DFT results

* HCOOH adsorbed on the (111) face of iridium with an existing adlayer of 3.1 acac/nm², 1.61 nm² cell, acac: acetylacetonate: rev-vdW-DF2 (remark: the layer rearranges into a lower form than its reference; the layer has a lower arrangement that the search missed; the search may have missed a lower arrangement of the layer) longest O-C bond length in the adsorbate 1.32 Å, adsorbate C–H bond length 1.11 Å, adsorbate O–H bond length 1.02 Å